First-principles data

Crystal	Space group	Functional	Wire-grid extinction ratio at 365 nm [dB]	Wire-grid transmittance at 365 nm [%]
LaHg2 intermetallic	P6/mmm, no. 191	Meep, on r²SCAN+D4	26.6	66
LiHoRh2 intermetallic	Fm-3m, no. 225	Meep, on r²SCAN	21.5	65
La5AlTe4	I4/m	Meep, on r²SCAN	14.5	73
rutile-type VF2	-	Meep, on r²SCAN with the gap of HSE06	0.0	96
rhenium boride Re7B3	P6_3mc, no. 186	Meep, on r²SCAN	41.2	63
Sc2BiTe	R-3m	Meep, on r²SCAN+rVV10	25.2	66
calcium molybdenum oxide CaMo2O4	Fd-3m, no. 227	Meep, on r²SCAN+U with the gap of HSE06	0.5	95
Gd3BiO3	C2/m	Meep, on r²SCAN with the gap of HSE06	19.4	69
W3P	I-42m	Meep, on r²SCAN	37.4	65
nickel aluminum silicide Ni6AlSi	P4/mmm, no. 123	Meep, on r²SCAN	19.7	63
barium niobium oxide Ba4Nb25O40	P2/m, no. 10	Meep, on r²SCAN	11.9	70
sodium scandium selenide NaSc3Se4	P6_3/mmc, no. 194	Meep, on r²SCAN	13.3	74
calcium palladium germanide CaPd2Ge2	I4/mmm, no. 139	Meep, on r²SCAN	19.4	64
SrLaZnRuO6	P2_1, no. 4	Meep, on r²SCAN with the gap of HSE06	5.5	86
V5GeB2	I4/mcm, no. 140	Meep, on r²SCAN	36.3	64
ordered In0.25Al0.75As	P-43m, no. 215	Meep, on r²SCAN with the gap of HSE06	17.6	70